compound, space group, case, theory, remark, result
diamond cubic Si, Fd-3m, "N on Si's site, charge +1, no free-carrier scattering, 1e20 defects/cm³", HSE06 (partly with r2SCAN force constants) + T-matrix and Boltzmann transport, the same calculation in r2SCAN missed its lab check on dopants that give free carriers, "κL (300 K, boundary MFP 20 nm) 14.4 W/mK; κL (300 K, boundary MFP 100 nm) 31.4 W/mK; κL (300 K, boundary MFP 1000 nm) 61.8 W/mK"
rhombohedral indium gallium zinc oxide (ZnInGaO4), #160, "vacancy on the O sublattice, ordered model, (1 Zn + 3 In)-coordinated O site, charge +2, no free-carrier scattering, averaged over directions", r2SCAN + T-matrix and Boltzmann transport, "this method missed its lab check on dopants that give free carriers; the defect's scattering is probably a little low; the real, disordered material conducts heat much less well; a lower structure may have been missed; this charge state may not be the stable one", "lattice thermal conductivity κL (300 K, 1e17 defects/cm³) 24.8 W/mK; κph (T = 300 K, n_def = 1 × 10¹⁸ cm⁻³) 24.7 W/mK; 300 K lattice thermal conductivity at a defect density of 1E19 cm-3 24.0 W/mK; lattice thermal conductivity at room temperature for a defect concentration of 1 × 10²⁰ cm⁻³ 20.0 W/mK; lattice part of the thermal conductivity at room temperature with 1 × 10²¹ defects per cm³ 11.4 W/mK"
w-aluminum nitride, -, "interstitial W (W(i)), neutral, 1e20 defects/cm³, averaged over directions", PBEsol (partly with r2SCAN force constants) + T-matrix and Boltzmann transport, "the same calculation in r2SCAN missed its lab check; from a small supercell, whose images affect the defect strongly", phonon thermal conductivity at room temperature including only the defect's force-constant perturbation and not its mass 164 W/mK
4H-silicon carbide, #186, "Sn substituting for Si (SnSi), 4H polytype, hexagonal (h) Si site, neutral, 1e20 defects/cm³", HSE06 (partly with r2SCAN force constants) + T-matrix and Boltzmann transport, "the same calculation in r2SCAN missed its lab check; from a small supercell, whose images affect the defect strongly", in-plane (⊥ c) lattice thermal conductivity at room temperature 183 W/mK; lattice thermal conductivity along the c axis at room temperature 159 W/mK
zinc-blende aluminum antimonide, -, "In substituting for Al (InAl), neutral, 1e20 defects/cm³", HSE06 (partly with r2SCAN force constants) + T-matrix and Boltzmann transport, the same calculation in r2SCAN missed its lab check, "lattice thermal conductivity at room temperature with defect scattering from the mass difference only 37.8 W/mK; κL (300 K, defect IFC perturbation only) 56.6 W/mK"
cubic boron nitride (BN), #216, "interstitial Na (Na(i)), charge +1, no free-carrier scattering, 1e20 defects/cm³", r2SCAN + T-matrix and Boltzmann transport, this method missed its lab check on dopants that give free carriers; the defect's scattering is probably a little low, "κL (300 K, boundary MFP 20 nm) 48.0 W/mK; κL (300 K, boundary MFP 100 nm) 99.6 W/mK; κL (300 K, boundary MFP 1000 nm) 170 W/mK"
cubic boron arsenide, #216, "H substituting for As (HAs), neutral, H relaxed off the site", HSE06 (partly with r2SCAN force constants) + T-matrix and Boltzmann transport, "the same calculation in r2SCAN missed its lab check; rough, as it's largely extrapolated to long waves; from a small supercell, whose images affect the defect strongly", lattice part of the thermal conductivity at room temperature with 1 × 10²¹ defects per cm³ 34.0 W/mK
rutile GeO2, P42/mnm, "N on O's site, charge -1, no free-carrier scattering, 1e20 defects/cm³, averaged over directions", PBEsol (partly with r2SCAN force constants) + T-matrix and Boltzmann transport, the same calculation in r2SCAN missed its lab check on dopants that give free carriers; the defect's scattering is probably a little low, "κL (300 K, defect IFC perturbation only) 42.9 W/mK"
alpha-aluminum oxide, #167, "interstitial N (N(i)), charge -3, no free-carrier scattering, averaged over directions", PBEsol (partly with r2SCAN force constants) + T-matrix and Boltzmann transport, the same calculation in r2SCAN missed its lab check on dopants that give free carriers; the defect's scattering is probably a little low, "lattice thermal conductivity κL (300 K, 1e17 defects/cm³) 36.4 W/mK; κph (T = 300 K, n_def = 1 × 10¹⁸ cm⁻³) 36.3 W/mK; 300 K lattice thermal conductivity at a defect density of 1E19 cm-3 34.8 W/mK; lattice thermal conductivity at room temperature for a defect concentration of 1 × 10²⁰ cm⁻³ 26.9 W/mK; lattice part of the thermal conductivity at room temperature with 1 × 10²¹ defects per cm³ 14.7 W/mK"
zinc-blende gallium arsenide, -, "Cd substituting for Ga (CdGa), charge -1, no free-carrier scattering", HSE06 (partly with r2SCAN force constants) + T-matrix and Boltzmann transport, the same calculation in r2SCAN missed its lab check on dopants that give free carriers; the defect's scattering is probably a little low, "lattice thermal conductivity κL (300 K, 1e17 defects/cm³) 46.1 W/mK; κph (T = 300 K, n_def = 1 × 10¹⁸ cm⁻³) 45.5 W/mK; 300 K lattice thermal conductivity at a defect density of 1E19 cm-3 41.3 W/mK; lattice thermal conductivity at room temperature for a defect concentration of 1 × 10²⁰ cm⁻³ 29.0 W/mK; lattice part of the thermal conductivity at room temperature with 1 × 10²¹ defects per cm³ 14.6 W/mK"
zinc-blende indium phosphide, -, "Ta substituting for In (TaIn), neutral, 2 unpaired electrons, 1e20 defects/cm³", r2SCAN + T-matrix and Boltzmann transport, this method missed its lab check; leaves out scattering by the defect's spin or reorientation, "κL (300 K, boundary MFP 20 nm) 4.53 W/mK; κL (300 K, boundary MFP 100 nm) 11.6 W/mK; κL (300 K, boundary MFP 1000 nm) 25.9 W/mK"
wurtzite BeO, P63mc, "N on O's site, neutral, 1 unpaired electron, averaged over directions", r2SCAN + T-matrix and Boltzmann transport, this method missed its lab check; leaves out scattering by the defect's spin or reorientation, "lattice thermal conductivity κL (300 K, 1e17 defects/cm³) 353 W/mK; κph (T = 300 K, n_def = 1 × 10¹⁸ cm⁻³) 350 W/mK; 300 K lattice thermal conductivity at a defect density of 1E19 cm-3 323 W/mK; lattice thermal conductivity at room temperature for a defect concentration of 1 × 10²⁰ cm⁻³ 206 W/mK; lattice part of the thermal conductivity at room temperature with 1 × 10²¹ defects per cm³ 70.2 W/mK"
rutile SnO2, P42/mnm, "interstitial Fe, charge +3, 5 unpaired electrons, no free-carrier scattering, 1e20 defects/cm³", r2SCAN + T-matrix and Boltzmann transport, this method missed its lab check on dopants that give free carriers; the defect's scattering is probably a little low; leaves out scattering by the defect's spin or reorientation, in-plane (⊥ c) lattice thermal conductivity at room temperature 22.1 W/mK; lattice thermal conductivity along the c axis at room temperature 35.1 W/mK
zinc-blende AlAs, F-43m, "interstitial Cu, charge +1, no free-carrier scattering", PBEsol (partly with r2SCAN force constants) + T-matrix and Boltzmann transport, the same calculation in r2SCAN missed its lab check on dopants that give free carriers; the defect's scattering is probably a little low, "lattice thermal conductivity κL (300 K, 1e17 defects/cm³) 70.2 W/mK; κph (T = 300 K, n_def = 1 × 10¹⁸ cm⁻³) 67.3 W/mK; 300 K lattice thermal conductivity at a defect density of 1E19 cm-3 54.0 W/mK; lattice thermal conductivity at room temperature for a defect concentration of 1 × 10²⁰ cm⁻³ 27.7 W/mK; lattice part of the thermal conductivity at room temperature with 1 × 10²¹ defects per cm³ 11.1 W/mK"
beta-Ga2O3, C2/m, averaged over directions, PBEsol (partly with r2SCAN force constants) + Boltzmann transport (3- and 4-phonon and isotope scattering), not checked against measurements, "κL (300 K, boundary MFP 20 nm) 5.82 W/mK; κL (300 K, boundary MFP 100 nm) 9.51 W/mK; κL (300 K, boundary MFP 1000 nm) 14.2 W/mK"
cubic carbon (C), #227, "substitutional Sb dopant (SbC), neutral, 1 unpaired electron, 1e20 defects/cm³", HSE06 (partly with r2SCAN force constants) + T-matrix and Boltzmann transport, "the same calculation in r2SCAN missed its lab check; leaves out scattering by the defect's spin or reorientation; rough, as its electronic state depends on the k-points; the force constants are rough", "κL (300 K, boundary MFP 20 nm) 60.0 W/mK; κL (300 K, boundary MFP 100 nm) 150 W/mK; κL (300 K, boundary MFP 1000 nm) 255 W/mK"
bixbyite indium(III) oxide, -, "Y substituting for In (YIn), C2-symmetric In site, neutral", r2SCAN + T-matrix and Boltzmann transport, this method missed its lab check, "lattice thermal conductivity κL (300 K, 1e17 defects/cm³) 13.4 W/mK; κph (T = 300 K, n_def = 1 × 10¹⁸ cm⁻³) 13.4 W/mK; 300 K lattice thermal conductivity at a defect density of 1E19 cm-3 13.4 W/mK; lattice thermal conductivity at room temperature for a defect concentration of 1 × 10²⁰ cm⁻³ 13.3 W/mK; lattice part of the thermal conductivity at room temperature with 1 × 10²¹ defects per cm³ 12.0 W/mK"
wurtzite gallium nitride, #186, "Sr substituting for Ga (SrGa), charge -1, no free-carrier scattering, 1e20 defects/cm³, averaged over directions", PBEsol (partly with r2SCAN force constants) + T-matrix and Boltzmann transport, "the same calculation in r2SCAN missed its lab check on dopants that give free carriers; from a small supercell, whose images affect the defect strongly", lattice thermal conductivity at room temperature with defect scattering from the mass difference only 204 W/mK
β-silicon nitride, #176, "Ge substituting for Si (GeSi), charge -2, Ge relaxed off the site, like an interstitial beside a vacancy, no free-carrier scattering, 1e20 defects/cm³, averaged over directions", PBEsol (partly with r2SCAN force constants) + T-matrix and Boltzmann transport, the same calculation in r2SCAN missed its lab check on dopants that give free carriers; may not be converged in the phonon mesh; this method makes the pure crystal's conductivity far too high, lattice thermal conductivity at room temperature with defect scattering from the mass difference only 103 W/mK
m-hafnia, -, "Al substituting for Hf (AlHf), charge +1, no free-carrier scattering, 1e20 defects/cm³, axes a < b < c", PBEsol (partly with r2SCAN force constants) + T-matrix and Boltzmann transport, "the same calculation in r2SCAN missed its lab check on dopants that give free carriers; the defect's scattering is probably a little low; the host's anharmonic force constants fit less well than usual; rough, as a distortion around the defect is nearly unstable", lattice thermal conductivity along the a axis at room temperature 9.08 W/mK; lattice contribution to the thermal conductivity along [010] at room temperature 10.3 W/mK; lattice thermal conductivity perpendicular to the ab plane at room temperature 8.11 W/mK
MgO, Fm-3m, "Cu on Mg's site, charge -1, no free-carrier scattering, 1e20 defects/cm³", HSE06 (partly with r2SCAN force constants) + T-matrix and Boltzmann transport, the same calculation in r2SCAN missed its lab check on dopants that give free carriers; the defect's scattering is probably a little low, "κL (300 K, defect IFC perturbation only) 45.8 W/mK"
cubic boron phosphide, -, "interstitial As (As(i)), charge -1, no free-carrier scattering", r2SCAN + T-matrix and Boltzmann transport, "this method missed its lab check on dopants that give free carriers; rough, as it's largely extrapolated to long waves", lattice part of the thermal conductivity at room temperature with 1 × 10²¹ defects per cm³ 41.8 W/mK
zinc-blende gallium phosphide, -, "F substituting for P (FP), charge +2, F relaxed off the site, no free-carrier scattering, 1e20 defects/cm³", HSE06 (partly with r2SCAN force constants) + T-matrix and Boltzmann transport, the same calculation in r2SCAN missed its lab check on dopants that give free carriers; the defect's scattering is probably a little low, "κL (300 K, defect IFC perturbation only) 30.6 W/mK"